| compound | space group | theory | magnetic moment per atom [μ_B/atom] |
|---|---|---|---|
| NaIn5Te6 | P-3m1 | r2SCAN+rVV10 | 0.00 |